Calculations on YRh2Si2 [No. 139] ((110) surface orientation, [1-10] transport direction, no grain boundaries, purely diffuse surface scattering) with r2SCAN + a Boltzmann size-effect model (remark: not checked against measurements; its bulk resistivity comes from a calculation that missed its lab check) yield a resistivity of a 5 nm wide square wire at 295 K of 69.6 μΩ-cm, a resistivity of a 10 nm wide square wire at 295 K of 47.4 μΩ-cm and a resistivity of a 20 nm wide square wire at 295 K of 36.0 μΩ-cm.

With r2SCAN+rVV10, we obtain for one Ar atom in amorphous SiO2 with one OH group to six Si (modelled as Si36O75H6) (at one cell's bottleneck, in a ring of 12 Si and 12 O atoms, centred 2.28 Å from the nearest atom of the undisturbed glass, closest contact Ar to O 2.77 Å, at the transition state) (remark: the glass is a bond-switching model) a highest harmonic frequency of the guest (host atoms fixed) of 190 1/cm and a rigid-host harmonic frequency ω of guest mode 2 (in descending order of frequency) of 110 1/cm.

Calculations on gaseous IrFCl⁻ (triplet, anion of: chlorofluoroiridium) with ωB97X-D3(BJ) yield a harmonic vibrational frequency of mode 1 of 4 (ascending order) of 128 1/cm, a harmonic vibrational frequency of mode 2 of 4 (ascending order) of 129 1/cm, a harmonic vibrational frequency of mode 3 of 4 (ascending order) of 344 1/cm and a harmonic vibrational frequency of mode 4 of 4 (ascending order) of 529 1/cm.

With transition-state theory on rev-vdW-DF2//r2SCAN+rVV10, we obtain for the reaction Mo(PhEt)2 → Mo(PhEt)* + PhEt (Mo(PhEt)2 = bis(ethylbenzene)molybdenum) at a full inhibitor layer of acetic acid (bound by AcOH + NH2* → C2H3O2* + NH3; 4.3 per nm²), less one molecule per cell, on a-Si3N4 with 4.3 NH2/nm² and 4.3 NH/nm² (10 Pa gas pressure, 1.16 nm² cell) (remark: not checked against measurements; from a constrained structure, not a true saddle; its edge-sharing tetrahedra may be unusually reactive; one patch of a glass that a learned potential made; other bonds change too; the slab has a lower form; the true top may be higher; with estimated vibrations) a log10 of the net rate per site in s⁻¹ at 150 °C, ignoring competing reactions of -17.5, a log10 of the net rate per site in s⁻¹ at 250 °C, ignoring competing reactions of -14.8 and a log10 of the net rate per site in s⁻¹ at 350 °C, ignoring competing reactions of -13.0.

With r2SCAN+rVV10 on r2SCAN geometries, we obtain for an Ag atom inserted into amorphous SiO2 (charge q = +2, EF − E_VBM = Eg/2, mean of the per-cell minimum-energy sites) (remark: not checked against measurements; a learned potential made the glass; an electronic state is unsure) a formation energy in the Ag-rich limit (bulk Ag reference) of 5.60 eV and an incorporation energy relative to an isolated Ag atom of 2.43 eV.

With transition-state theory on optB88-vdW//r2SCAN+rVV10, we obtain for the reaction Mo(C6H6)2 → Mo(C6H6)* + C6H6* at a full inhibitor layer of acetic acid (bound by AcOH → C2H3O2* + ½ H2; 7.4 per nm²), less one molecule per cell, on clean (110) surface of tungsten (10 Pa gas pressure, 1.48 nm² cell) (remark: not checked against measurements; a lower path may exist; a surface atom is drawn up, over an unknown barrier; from a constrained structure, not a true saddle; the inhibitors move aside, over an unknown barrier; with estimated vibrations) a log10(k/s⁻¹) from the adsorbed state at 250 °C of -67.1.

With DFT (r2SCAN), we obtain for a suspended 0.63 nm diameter [001]-oriented nanowire of TiAl [No. 123] (indices of the four-atom cell, 8 atoms per repeat, as Al4Ti4) (remark: not checked against measurements; magnetic here, unlike the bulk, perhaps spuriously) an excess energy with respect to bulk at 0 K of 1.302 eV/atom and a surface excess energy based on nominal area at 0 K of 2.06 J/m^2.

With HSE06-D3(BJ)//r2SCAN+rVV10, we obtain for the reaction Al (adatom) + In (top layer) → Al (top layer) + In (adatom) (an adatom's exchange into the top layer) on clean InP(110) (1.47 nm² cell) (remark: not checked against measurements) a ΔE_rxn of -0.97 eV and a ΔE to the best-site product found of -1.03 eV.

With HSE06 + Boltzmann transport with a constant relaxation time, we obtain for L12 ScPd3 (relaxed using the r2SCAN functional) (remark: the same calculation in r2SCAN missed its lab check on Hall coefficients for a constant mean free path) an initial slope dρ_H/dB of the ordinary Hall resistivity at 295 K (negative if electron-like) of 0.842 ×10⁻¹⁰ m³/C.

Calculations on a Ga atom (bonded to 4 O; 3.09 Å from the defect) at an O vacancy (charge 0; the missing O was bonded to 3 In and 1 Zn; nearest metals Zn at 1.8 Å, In at 2.1 Å, In at 2.6 Å, In at 2.7 Å and Ga at 3.1 Å) in non-crystalline In–Ga–Zn oxide with [In]:[Ga]:[Zn] = 4:2:3 with DFT (r2SCAN) (remark: such values missed their lab check; a learned potential made the glass) yield a ⁷¹Ga QCC (C_Q) of 21.5 MHz and a quadrupolar asymmetry of 0.37.

With DFT (r2SCAN), we obtain for an O atom (bonded to 4 Zn; 3.54 Å from the defect) at an O vacancy holding one H (charge -1; as H on metal; the missing O was bonded to 2 In and 2 Zn; nearest metals Zn at 1.9 Å, Zn at 2.0 Å, In at 2.2 Å, In at 2.4 Å and Zn at 3.3 Å) in amorphous In-Zn oxide (In:Zn = 1:2) (remark: not checked against measurements; a learned potential made the glass; it may ionize in a larger cell; metals trap two of the electrons, and in HSE06 such forms are almost never as stable as charge +1; without the cell's charged background, about 0.2 eV higher per unit of positive charge; with the core hole its sign may differ) an initial-state O 1s binding energy relative to the average for oxygen in the defect-free film of 0.17 eV and a ΔEB(O 1s, initial state) with respect to the same site in the defect-free cell of -0.21 eV.

With PBEsol ΔSCF on r2SCAN+rVV10 geometries, we obtain for a surface Hf atom (bonded to 6 O, and to N of the adsorbate; 1.5 Å below the adsorbate-free surface's top heavy atom) beside the adsorbed product of the step O-H* + O-Hf(NMe2)3* → (O)2Hf(NMe2)2* + HNMe2 (earlier: Hf(NMe2)4 binds at O-H and loses NMe2 as HNMe2) on hydroxylated monoclinic HfO2(-111) surface (2.3 terminal OH/nm², 2.3 bridging OH/nm²) (adsorbed at an areal density of 0.76/nm²) (remark: its lab check passed, but had no case like this; its calibration, in a metal, may not carry over; the product may have lower forms; less sure for a transition metal in a compound) a Hf 4f7/2 binding energy (referenced to the vacuum level of the adsorbate-free surface, calibrated to one measured line) of 20.91 eV.